Within DFT-LDA, Co4Pt5Zn (P4/mmm) is found to have a speed of sound (longitudinal, polycrystalline) of 5.052 km s⁻¹, an isotropic aggregate VS of 2.684 km s⁻¹ and a Debye temperature ΘD from the average sound velocity of 381.7 K. TiBiO3 (Pm-3m, cubic) was studied in SevenNet-0 (machine-learned potential), where its speed of sound (longitudinal, polycrystalline) equals 5.580 km s⁻¹, its isotropic aggregate VS equals 2.435 km s⁻¹ and its Debye temperature ΘD from the average sound velocity equals 352.6 K. ZnTiH6 (Fm-3m) was studied in vdW-DF (remark: doubtful: the cell is unstable against strain in DFT), where its speed of sound (longitudinal, polycrystalline) equals 5.753 km s⁻¹, its isotropic aggregate VS equals 3.067 km s⁻¹ and its Debye temperature ΘD from the average sound velocity equals 444.4 K. Within SevenNet-l3i5 (machine-learned potential), La3Cu4Ge4 (I-43m) is found to have a speed of sound (longitudinal, polycrystalline) of 3.779 km s⁻¹, an isotropic aggregate VS of 1.765 km s⁻¹ and a Debye temperature ΘD from the average sound velocity of 218.0 K. Within MACE-MPA-0 (machine-learned potential), Mn3Ir (Pm-3n, cubic) (remark: not the ground state) is found to have a speed of sound (longitudinal, polycrystalline) of 5.050 km s⁻¹, an isotropic aggregate VS of 2.748 km s⁻¹ and a Debye temperature ΘD from the average sound velocity of 394.3 K. Within PET-MAD-S 1.6 (machine-learned potential), RhCu7 (Fm-3m, cubic) is found to have a speed of sound (longitudinal, polycrystalline) of 4.929 km s⁻¹, an isotropic aggregate VS of 2.531 km s⁻¹ and a Debye temperature ΘD from the average sound velocity of 370.0 K. Fe2Ir2Co2GaSi (P-4m2) was studied in DFT (PBEsol), where its speed of sound (longitudinal, polycrystalline) equals 5.288 km s⁻¹, its isotropic aggregate VS equals 2.520 km s⁻¹ and its Debye temperature ΘD from the average sound velocity equals 366.7 K. ZrCoNiCu (Pmmm, orthorhombic) (in the unit cell of TiCoNiCu) was studied in r2SCAN meta-GGA, where its speed of sound (longitudinal, polycrystalline) equals 6.762 km s⁻¹, its isotropic aggregate VS equals 3.469 km s⁻¹ and its Debye temperature ΘD from the average sound velocity equals 510.9 K. Within MACE-MPA-0 (machine-learned potential), WPt7 (Fm-3m) is found to have a speed of sound (longitudinal, polycrystalline) of 4.319 km s⁻¹, an isotropic aggregate VS of 1.988 km s⁻¹ and a Debye temperature ΘD from the average sound velocity of 266.6 K. rocksalt ZnO was studied in SevenNet-l3i5 (machine-learned potential), where its speed of sound (longitudinal, polycrystalline) equals 6.165 km s⁻¹, its isotropic aggregate VS equals 3.011 km s⁻¹ and its Debye temperature ΘD from the average sound velocity equals 464.3 K. In the lab, ZnO (P63mc) shows a transverse speed of sound of 2.945 km/s (300 K). In the lab, ZnO (zincite, P63mc) shows a longitudinal speed of sound of 6.4 km/s and a Debye temperature of 410 K (from elastic constants). CoPd7 (Fm-3m, cubic) was studied in SevenNet-0 (machine-learned potential), where its speed of sound (longitudinal, polycrystalline) equals 4.555 km s⁻¹, its isotropic aggregate VS equals 2.054 km s⁻¹ and its Debye temperature ΘD from the average sound velocity equals 279.5 K. Within r2SCAN meta-GGA, perovskite-type Mn4C (remark: doubtful) is found to have a speed of sound (longitudinal, polycrystalline) of 5.052 km s⁻¹, an isotropic aggregate VS of 2.518 km s⁻¹ and a Debye temperature ΘD from the average sound velocity of 365.1 K.